According to r²SCAN+rVV10, Cu_Mn in FeMnSi2 in Fm-3m (substituted fraction x = 1/8) has a substitution energy E_sub of 0.6 eV. At the BEEF-vdW level, Ga4Au3RhCa2 in P-4m2 shows a density of states within about 0.4 eV of the Fermi energy of 0.430 states/eV per atom. According to r2SCAN, Cd_Al (site 1 of 3) in Al6Fe in Cmcm (substituted fraction x = 1/24) has a substitution energy E_sub of 0.9 eV. According to r2SCAN, Hf_Zr in GaCu2Zr in P63/mmc (substituted fraction x = 1/8) has a cell parameter a of 4.162 Å, a c-axis length of 8.044 Å, an average of the 8 shortest interatomic distances from the doping site of 2.712 Å and a relative change in volume per atom of -0.232 %. According to r2SCAN, v_Ti^0 in Nb2Ti2SrO6 in P4/mmm (44-atom supercell) has an average displacement of first-nearest-neighbor atoms away from the defect site of 0.102 Å and a greatest distance moved by any host atom of 0.184 Å. According to HSE06, the (11-20) surface of V2SnO6 in P-31m (4.9 Å film) has a computed lowest direct band-gap energy E_dir of 2.533 eV and a maximum site-projected spin moment of 0.000 Bohr magnetons. At the r²SCAN+SOC level, In2PBi in I-42d shows an atomic volume of 31 A^3/atom. According to HSE06, ordered Ba0.5Sr1.5PdAg3Ga4 in Fmm2 has an atomic volume of 22 A^3/atom.